Calculated properties

Calculations on a nanosheet of Mn2PSbS6 with GGA-PBE (remark: doubtful) yield a VBM depth below vacuum of 4.90 eV. Calculations on a sheet of HfTiAs2Br2 with LDA (remark: doubtful) yield a VBM depth below vacuum of 5.44 eV. Calculations on a sheet of WSe2 with GGA-PBE yield a VBM depth below vacuum of 5.09 eV. With PBE+D3(BJ), we obtain for a nanosheet of ordered Ge0.5Sn0.5I2 (+1.5% in-plane biaxial strain) a VBM depth below vacuum of 5.91 eV. With PW91+SOC, we obtain for a nanosheet of germanium monosulfide (GeS) a VBM depth below vacuum of 5.17 eV. Calculations on a sheet of InGaS2 (on the lattice of InGaSe2) with GGA-PBEsol (remark: doubtful) yield a VBM depth below vacuum of 6.05 eV. Calculations on a nanosheet of ordered In0.5Ga0.5S0.5Se0.5 with HSE06@PBE yield a VBM depth below vacuum of 6.27 eV. Calculations on a nanosheet of Ge2Sc2S5 with HSE yield a VBM depth below vacuum of 6.33 eV. Calculations on a nanosheet of gallium(II) telluride (GaTe) with HSE06@PBE yield a VBM depth below vacuum of 5.64 eV. Calculations on a nanosheet of GaAlO3 with LAK (remark: doubtful) yield a VBM depth below vacuum of 8.71 eV. With HSE06@PBE, we obtain for a nanosheet of CdInAlSe4 (fixed CdInAlS4 cell) (remark: doubtful) a VBM depth below vacuum of 5.04 eV. With PBE+D3, we obtain for a nanosheet of tellurium monoiodide (TeI) (-1.5% in-plane biaxial strain) a VBM depth below vacuum of 5.02 eV. With HSE, we obtain for a nanosheet of ordered Cd0.5Mg0.5Cl2 (+1.6% in-plane biaxial strain) a VBM depth below vacuum of 8.96 eV. With GGA-PBE, we obtain for a nanosheet of SnGePCl a VBM depth below vacuum of 5.48 eV. With LDA, we obtain for a nanosheet of PtSSe (+3% in-plane biaxial strain) a VBM depth below vacuum of 6.03 eV. With r2SCAN+D3(BJ), we obtain for a nanosheet of ordered In0.75Ga0.25S (remark: doubtful) a VBM depth below vacuum of 6.68 eV. Calculations on a sheet of Mo2SSe3 with GGA-PBEsol (remark: doubtful) yield a VBM depth below vacuum of 5.65 eV. With HSE06@PBE, we obtain for a nanosheet of Sb3GaSe4Te2 (remark: doubtful: the k-points may have missed a band edge, or a crossing of bands) a VBM depth below vacuum of 5.42 eV. With PW91, we obtain for a nanosheet of ordered In0.5Ga0.5S0.25Se0.75 (+4.8% in-plane biaxial strain) (remark: doubtful) a VBM depth below vacuum of 5.88 eV. With revPBE, we obtain for a sheet of PtO2 a VBM depth below vacuum of 7.09 eV. With RPBE+D3, we obtain for a nanosheet of BiSbSeTe2 (uniaxial ΔL/L_0 = +3.2% along the in-plane direction orthogonal to a shortest lattice vector) (remark: doubtful) a VBM depth below vacuum of 5.19 eV. With HSE06@PBE, we obtain for a nanosheet of palladium ditelluride (PdTe2) (+1% in-plane biaxial strain) a VBM depth below vacuum of 5.70 eV. Calculations on a nanosheet of ordered SnSe0.5Te0.5 with rev-vdW-DF2 yield a VBM depth below vacuum of 4.23 eV. With HSE, we obtain for a nanosheet of hafnium disulphide (HfS2) a VBM depth below vacuum of 7.01 eV.